formula & symmetry & case & observed & functional & result \\
\hline
As4 Cr1 Mo1 & P6̄m2 & 1 + 1 superlattice & - & LAK & reflectance at 589 nm 45.15 %; refractive index at 589 nm 4.348; extinction coefficient at 589 nm 1.762; refractive index at 193 nm 1.341; extinction coefficient at 193 nm 2.511 \\
Bi1 Li1 Sr1 Te3 & P2₁/m & - & - & DFT (PBEsol) & formation energy -0.9 eV per atom \\
hexagonal Gd2O3 & P-3m1 & - & Gd2O3 (Ia-3): band gap 5.5 eV & MVS & calculated band gap 4.3 eV \\
F2 S1 Sc2 Se1 & P4mm & 1 + 1 superlattice & - & optB86b-vdW & hole mass (harmonic mean over directions) 0.490 m_e \\